Computed values

## diamond cubic Si (Fd-3m), interstitial Sc, charge +1, spin 1, about C3v symmetry, nucleus: Si with 4 Si at 2.35 to 2.36 Å, 5.97 Å from the atom with the most spin, mean of 3 alike
r²SCAN on HSE06 geometries results
remark: the ground state is unsure
Voronoi spin population of the atom: 0.007 electrons